Calculated properties

compound  symmetry  case  functional  remark  result
zinc-blende AlAs  No. 216  Al-on-As antisite defect, net charge +4 e  r²SCAN  -  Al Bader charge (one atom, 1.0 Å from the defect center) 0.90 e; mean QTAIM charge q(Al) of 3 atoms 2.6 Å from the centre of the defect 1.80 e; mean QTAIM charge q(As) of 3 atoms 3.3 Å from the centre of the defect -2.08 e; Bader charge of one Al atom 4.0 Å from the defect center (lower value of the 2 types at that distance) 1.90 e; mean net Bader charge of 3 aluminum atoms located 4.0 Å from the center of the defect (algebraically higher of 2 site types there) 1.98 e; mean QTAIM charge q(As) of 5 atoms 4.2 Å from the centre of the defect -1.96 e
clean Mo(211) surface after uptake of 2.1 S atoms/nm²  -  0.97 nm^2 surface supercell  r2SCAN+rVV10  from a provisional projection; r2SCAN+rVV10's magnetism here may be an artefact  ⟨ICOHP⟩ of S–Mo bonds, added S bound to 4 Mo -2.41 eV; mean BO(S–Mo) by ICOBI, added S bonded to 4 Mo 0.38
fluorinated rutile GeO2(110), with 5.6 terminal F and 5.6 bridging F per nm²  -  band of the symmetric Ge-F stretch of F bonded to two Ge (6 modes per cell), supercell cross-section 1.1 nm²  rev-vdW-DF2  not checked against measurements  IR band intensity per simulation cell (electric field along the surface normal) 61 km/mol
polar orthorhombic HfO$_{2}$  No. 29  Sc substituting for Hf complexed with a missing O atom, charge +2, spin 1/2, on the O site with 3 Hf at a mean 2.10 Å, about C1 symmetry, nucleus: Hf with 7 O at 2.03 to 2.24 Å, 2.24 Å from the atom with the most spin  PBEsol on HSE06 geometries  the electron may be partly the host's own  site spin magnetisation (Voronoi-cell integration) -0.009 electrons
2H-AlN  -  Hg substituting for Al, charge +1, spin 1, about Cs symmetry, nucleus: N with 3 Al at 1.85 to 1.90 Å and 1 Hg at 2.11 Å, 3.52 Å from the atom with the most spin, mean of 2 alike  r2SCAN on HSE06 geometries  in a test radical the isotropic part was over 25% off the all-electron value  ¹⁴N isotropic hyperfine coupling constant 3.72 MHz; ¹⁴N dipolar HFCC A$_{dip}$ (A∥ = A$_{iso}$ + 2A_dip) 3.71 MHz
TiN  Fm-3m  ordered alloy with Nb on 1 of 8 Ti sites, neutral Ti7NbN8 cell of symmetry Fm-3m, in tension along [100], other stresses relaxed  r²SCAN  -  lateral strain in the [010] direction at 13.6% elongation -1.9 %; lateral strain in the [010] direction at 15% elongation -2.2 %; lateral strain in the [010] direction at 17.5% elongation -2.5 %
aqueous [Ba(C2H4NO2)(OH)(H2O)6]  -  distorted dodecahedral, singlet, ligand bound by 1 carboxyl O; ligand, in any protonation state: glycinate  B3LYP-D4/C-PCM with no outer waters  -  maximum harmonic frequency ω$_{max}$ 3845 cm^-1
N dangling bond (backed by two Si) with added F near the interface of Si$_{3}$N$_{4}$ on the polar faces of GaN  -  amorphous Si$_{3}$N$_{4}$ on GaN(000$\bar{1}$) (N face), interface no. 2, 2.5 Å from the interface into the Si$_{3}$N$_{4}$  TASK  one site in one model; a lower structure may be missing; the passivant doesn't stay bonded at the defect; the defect moves or rebonds away from this site; the same calculation in HSE06 missed its lab check  defect transition level (+1/0) above E$_{V}$ of GaN 1.95 eV
β-Si$_{3}$N$_{4}$(0001) terminated with 6.0 NH$_{2}$ and 6.0 NH groups per nm²  -  reaction N-SiH2(NHtBu)* + H → N-SiH(NHtBu)* + H2 (hydrogen abstraction by a radical; following N-H* + SiH2(NHtBu)2 → N-SiH2(NHtBu)* + tBuNH2; the grafted Si is bonded to one NH of the surface), slab area 1.50 nm² per cell  HSE06-D3(BJ)//r2SCAN+rVV10 with a ωB97M-V cluster correction  not checked against measurements  E(separated products) − E(separated reactants) -0.44 eV; energy of the adsorbed products relative to the separated reactants, prior to desorption -0.49 eV; energy change on desorption of the product molecule (adsorbed → gas) 0.05 eV
monoclinic β-Ga$_{2}$O$_{3}$ (C2/m) with 1.67% of the Ga atoms replaced by Nb (6.3×10²⁰ cm⁻³)  -  ordered neutral dopants, site coordinated by 6 O, undoped-host r2SCAN lattice, site symmetry Cs  r²SCAN  not checked against measurements; dopant states pin the Fermi level, so the carrier count is an estimate  Δ$_{SOC}$(E$_{F}$ − E$_{C}$) for the undoped host with rigid bands at the same electron concentration n 0.000 eV
Si$_{0.5}$Ge$_{0.5}$(100) with OH bonded to each dimer's Si and H bonded to its Ge, alternating from side to side along the dimer row  -  band of the Si-O stretch of O bonded to Mo and Si (mixed with the Mo-O stretch of O bonded to Mo and Si; bend of GeH bonded to three Si; one mode per cell) at the reacting site after the step O-H* + MoO2Cl2 → O-MoO2Cl* + HCl, supercell cross-section 1.2 nm²  PBEsol  one random arrangement of the alloy; the product may have lower forms  wave number (harmonic) 495 cm^-1
In$_{0.5}$Ga$_{0.5}$As(110) surface carrying 16.5 adsorbed chlorine atoms per nm², with no adsorbates beforehand  -  removal of one surface atom as In(g), 1.46 nm^2 surface supercell  r2SCAN+rVV10  not checked against measurements; a rebuilt layer, which a real surface needn't reach; an upper bound; the alloy is an ordered stand-in  removal energy of the most easily removed site found, with surface species providing any ligands 4.52 eV
a-SrTiO$_{3}$  -  reaction Sr-O + NH3 → Sr-NH2 + H-O of one molecule with one Sr-O bond, avg. over 3 typical bond sites  rev-vdW-DF2 on r2SCAN+rVV10 geometries  the same calculation in r2SCAN+rVV10 missed its lab check on reaction energies; a learned potential made the glass; the search is unsure in glasses with a metal; at some sites the attacked bond doesn't fully break  overall reaction energy from the free gas molecule and guest-free glass to the product (negative if downhill) 1.37 eV
amorphous ternary oxide containing indium and zinc in a mole ratio of 1 to 5  -  O atom (bonded to 1 In and 3 Zn; 3.43 Å from the defect) at an O vacancy holding one H (charge +1; as H on metal; the missing O was bonded to 2 In and 1 Zn; nearest metals Zn at 2.0 Å, In at 2.1 Å, In at 2.5 Å, Zn at 2.8 Å and Zn at 3.2 Å)  r²SCAN  not checked against measurements; a learned potential made the glass; without the cell's charged background, about 0.2 eV higher per unit of positive charge; with the core hole its sign may differ  initial-state O 1s core-level binding energy shift relative to the O average in the defect-free film 0.40 eV; O 1s BE shift (initial state only, same atom, defective minus pristine) 0.09 eV
amorphous mixed oxide of indium, gallium and zinc in the atomic proportions 1:1:2  -  In atom (bonded to 6 O; 3.40 Å from the defect) at interstitial H (charge -1; as a hydroxyl; nearest metals Zn at 2.4 Å, In at 2.6 Å, In at 2.7 Å, Ga at 2.9 Å and Zn at 2.9 Å)  r²SCAN  not checked against measurements; a learned potential made the glass; it may ionize in a larger cell; metals trap two of the electrons, and in HSE06 such forms are almost never as stable as charge +1; includes a lasting rearrangement of the glass; without the cell's charged background, about 0.2 eV higher per unit of positive charge; with the core hole its sign may differ  initial-state In 1s core-level binding energy shift relative to the In average in the defect-free film 0.02 eV; In 1s BE shift (initial state only, same atom, defective minus pristine) -0.14 eV
hydroxylated w-ZnO(0001) with a bridging OH coverage of 5.6 nm⁻²  -  surface O atom (bonded to 2 H and Zn; donating 2 H bonds to O; 0.6 Å above the adsorbate-free surface's top heavy atom) beside intact adsorbed HfCl4, adsorbate coverage of 0.92 per nm²  HSE06 ΔSCF on r2SCAN+rVV10 geometries  its lab check passed, but had no case like this; the slab has an unscreened polarization field; the slab's own field lowers the top's lines by roughly 0.2 eV against the substrate's; a bond of the surface opens  O 1s core ionization energy (relative to the vacuum level of the surface with no adsorbate, calibrated using one experimental peak) 535.80 eV; O 1s relative binding energy (substrate line set to zero) 2.69 eV
Pca2₁ HfO$_{2}$ with an uncompensated oxygen-vacancy concentration of 3.12% of the O sublattice  -  (111) film strained 0% biaxially, Hf$_{32}$O$_{62}$ model cell, polarization reversed uniformly by way of the tetragonal structure  r²SCAN  the same calculation in r2SCAN+rVV10 missed its lab check; real films switch at far lower fields  intrinsic coercive field from the maximum slope of the switching path, forward 19.0 MV/cm; intrinsic coercive field for backward switching, from the steepest slope of the energy path 20.5 MV/cm
bare Ir(111) substrate  -  ordered monolayer of the sulfonic acid C12H26O3S (R-SO3H → RSO3* + ½ H2, R = dodecyl), coverage 5.24 molecules nm⁻², 1 per surface cell  r2SCAN+rVV10 on rev-vdW-DF2 geometries  not checked against measurements; a thicker slab probably binds a little more strongly  SAM formation energy per molecule vs the unfunctionalized surface and gas-phase precursor (negative if exothermic) -2.01 eV
an O vacancy near the interface of amorphous Al2O3 on SnO(001)  -  2.7 Å into the amorphous Al2O3 from interface 1, total charge 0, reaction: the O vacancy + H2 → 2 H on its cations  HSE06+D3(BJ) + transition-state theory with a kT/h prefactor  one path at one site in one model; the products have a lower arrangement; not checked against measurements  log10(k$_{reverse}$ [s⁻¹]) at 125 °C, incl. ZPE -6.1; log10(k$_{reverse}$ [s⁻¹]) at 400 °C, incl. ZPE 1.9
gas-phase abstraction Co(EtCp)2 + H → Co(cyclo[C(CHCH3)CHCHCHCH])(EtCp) + H2  -  -  transition-state theory with Eckart tunneling on r2SCAN-D4//ωB97X-D3(BJ)  not checked against measurements  decadic logarithm of the reaction rate constant in cm³ per molecule per second at 100 °C in the high-pressure limit -8.9; decadic logarithm of the reaction rate constant in cm³ per molecule per second at 200 °C in the high-pressure limit -9.1; decadic logarithm of the reaction rate constant in cm³ per molecule per second at 300 °C in the high-pressure limit -9.2; decadic logarithm of the reaction rate constant in cm³ per molecule per second at 400 °C in the high-pressure limit -9.3
Si-O bond scission in Si(CH$_{3}$)$_{2}$(OH)-OSi(OH)$_{3}$ (low-k OSG cluster model) by aqueous HF in the presence of HCl  -  3 additional explicit water molecules, 1 M preassociated etchant, alternative associative pathway, not the lowest path found  LC-ωPBE-D3(BJ)/SMD//B3LYP-D4  this method missed its lab check  free energy of activation ΔG$_{act}$ (25 °C, max. rise from reactants or any prior minimum) 73.5 kJ mol⁻¹
InGaZnO$_{4}$  No. 10  Zn-on-Ga antisite defect complexed with a missing O atom, row-ordered Ga/Zn, q = 0, S = 1/2, O site coordinated by 2 Ga and 2 Zn (mean distance 1.99 Å), approximately Cs symmetry  r2SCAN on HSE06 geometries  this charge is never the stable one  sum of Ga atomic spin populations 0.04 electrons; sum of In atomic spin populations 0.03 electrons; sum of O atomic spin populations 0.40 electrons; sum of Zn atomic spin populations 0.53 electrons
layered Ruddlesden-Popper perovskite Ba$_{4}$Ti$_{3}$O$_{10}$  -  (001) film at 0% biaxial strain, space group Fmm2, the ideal Ruddlesden-Popper cell's axes a ≤ b, single domain at 0 K and fixed strain  PBEsol  the same calculation in r2SCAN+rVV10 missed its lab check; the cell is polar, so this may be a frozen ferroelectric's response  avg. static dielectric constant κ 53.0; out-of-plane static κ 39.1; static relative permittivity along the a axis 59.9; static relative permittivity along the b axis 59.9; static dielectric constant along c 39.1
alpha-Al$_{2}$O$_{3}$  No. 167  Co substituting for Al, μ$_{tot}$(q = 0) = 0 μB, μ$_{tot}$(q = -1) = 1 μB, q = -1 in a metastable atomic configuration  r²SCAN  a lower electronic state was found; from an extrapolated curve; such barriers missed their lab check, and real ones can be far lower  classical electron capture barrier at charge 0 from the configuration coordinate diagram 0.86 eV